First-principles data

According to MACE-MPA-0 (machine-learned potential), tetragonal Co-Cu-Sn compound CoCu₃Sn₄ [P4/mmm, tetragonal] (remark: doubtful: it relaxed to a cell whose proportions differ from the given one's by over 8%) has a volume per atom of 18.3 Å³ per atom.
According to DFT-LDA, Heusler NbCo₂Al [Fm-3m, cubic] (under uniaxial strain of -1.5% in the [001] direction) has a calculated electronic band gap of 0.00 eV.
At the OFR2 level, Li7Mn5O12 [P2/m] (-1% biaxial strain in the (100) plane) shows a density of electronic states g(E) within roughly 0.4 eV on either side of the Fermi level of 0.226 states/eV per atom, a spin polarisation near the Fermi level of -99.34 % and a max. atomic spin moment m_s of 2.312 Bohr magnetons.
According to r²SCAN+D3(BJ), trigonal ReTi₂S₂Se₄ [P3m1, trigonal] has a density of electronic states g(E) within roughly 0.2 eV on either side of the Fermi level of 0.394 states/eV per atom.
According to DFT-LDA, cubic perovskite CsPbCl₃ has a minimum optical phonon frequency ω_min at the Γ point (imaginary modes negative) of -30.25 cm^-1.
According to SevenNet-0 (machine-learned potential), rhombohedral W-Cr compound W₄Cr₃ [R-3m, rhombohedral] has a formation energy of -0.04 eV per atom.
According to WC, trigonal Mg₅HgS₄Se₂ [P3m1, trigonal] has a directional harmonic mean hole mass ⟨1/m_h*⟩⁻¹ of 0.446 mₑ.
According to GGA-PBEsol, Mn3Fe3PtCo [P4mm] (remark: doubtful) has a net magnetization of 0.71 μB/atom.